SevenNet-0 (machine-learned potential) run on Fe2 Ni1 Ru1 [P4/mmm] finished: E_f = 0.0 eV per atom
SevenNet-0 (machine-learned potential) run on HfZr2GeO8 [C222] finished: E_f = -2.9 eV per atom
PBE run on Al1 In1 Mg1 O4 [R3m] (remark: doubtful: it includes the strain energy of another functional's geometry) finished: E_f = -2.4 eV per atom
PBE run on wolframite-type scandium tantalate [P2/c] finished: E_f = -3.2 eV per atom
LDA run on 2H-SiC [P63mc], started as wurtzite finished: E_f = -0.3 eV per atom; vs expt.: SiC (phase not stated): formation enthalpy = -65.3 kJ/mol (298 K)
SevenNet-0 (machine-learned potential) run on C3 Nb4 Ta2 [C2/m], C2/m order with 50% unlike pairs finished: E_f = -0.6 eV per atom
revTPSS run on ordered Ge0.9Si0.1 [R3m] (remark: doubtful: it includes the strain energy of another functional's geometry) finished: E_f = 0.0 eV per atom
PBEsol run on Ni4 Pd3 Si1 [Pm] finished: E_f = -0.2 eV per atom